First-principles data

Ni16GaSi31 (R3m, rhombohedral) by r2SCAN meta-GGA => bulk modulus K 158 GPa
Hf5Ge2Si3O20 (I4_1/amd, tetragonal) by r2SCAN meta-GGA => bulk modulus K 230 GPa
pyrochlore neodymium hafnium oxide by r2SCAN meta-GGA => bulk modulus K 183 GPa
Ca5Mn2O8 (Immm) by r2SCAN+U => bulk modulus K 120 GPa
cerium orthoniobate (CeNbO4) (C2/c, monoclinic) by r2SCAN meta-GGA => bulk modulus K 117 GPa
TeSe (P1, triclinic) by r2SCAN+rVV10 => bulk modulus K 23 GPa
Sc3Rh2Pt7 (P4/mmm) by r2SCAN meta-GGA => bulk modulus K 217 GPa
Ti4NiCd2 (I4/mmm, tetragonal) by r2SCAN meta-GGA => bulk modulus K 106 GPa
MgAl2Ge4As2Te2 (P-3m1, trigonal) by r2SCAN+rVV10 => bulk modulus K 63 GPa
RePt3 (R-3m, rhombohedral) by r2SCAN+rVV10 => bulk modulus K 312 GPa
BaIrZn2 (Cmcm, orthorhombic) by r2SCAN meta-GGA => bulk modulus K 54 GPa
TaPt2 (Cmcm, orthorhombic) by r2SCAN meta-GGA => bulk modulus K 265 GPa
1T-MnO2 (P-3m1) by r2SCAN+U => bulk modulus K 59 GPa; vs experimental value: MnO2 (pyrolusite, P42/mnm): bulk modulus = 260 GPa (isothermal)
GeTa2O6 (Cc, monoclinic) by r2SCAN meta-GGA => bulk modulus K 123 GPa
Ni5IrTe4 (Pm, monoclinic) by r2SCAN meta-GGA => bulk modulus K 81 GPa
Ag12Cd6Sn4MoSiTe12Se12 (C2, monoclinic) by r2SCAN+rVV10 => bulk modulus K 48 GPa
Nb4PtZn2 (Cmmm, orthorhombic) by r2SCAN meta-GGA => bulk modulus K 189 GPa
CsSe4S5 (P-1, triclinic) by DFT (PBEsol) => bulk modulus K 11 GPa
NdCoSi (I4_1md, tetragonal) by r2SCAN+rVV10 => bulk modulus K 79 GPa
CsSc3Th2S6 (P-3m1, trigonal) by r2SCAN meta-GGA => bulk modulus K 83 GPa
Ba32Ga12O (P1, triclinic) by r2SCAN+rVV10 => bulk modulus K 14 GPa
LiHg32Be6MoSe40 (P-4, tetragonal) by r2SCAN+rVV10 => bulk modulus K 53 GPa
perovskite lanthanum scandium oxide by r2SCAN meta-GGA => bulk modulus K 167 GPa
dipotassium trithionate (K2S3O6) (Pnma, orthorhombic) by r2SCAN meta-GGA => bulk modulus K 19 GPa
CsHf4Nb4Si8Sb4Te4 (Cmmm) by r2SCAN+rVV10 => bulk modulus K 63 GPa
Mn9Pd10Ge8 (R3, rhombohedral) by r2SCAN meta-GGA => bulk modulus K 128 GPa
In3Ir(BO3)4 (P-1, triclinic) by r2SCAN meta-GGA => bulk modulus K 188 GPa
Mg22SnTe24 (P-42m, tetragonal) by r2SCAN+rVV10 => bulk modulus K 36 GPa
BaPtSb (I4_1md, tetragonal) by r2SCAN meta-GGA => bulk modulus K 68 GPa
La2WO6 (C2/c, monoclinic) by r2SCAN meta-GGA => bulk modulus K 103 GPa
Be3BN3 (P6_3mc, hexagonal) by r2SCAN meta-GGA => bulk modulus K 254 GPa
TiGa3 (Pm-3m, cubic) by r2SCAN meta-GGA => bulk modulus K 105 GPa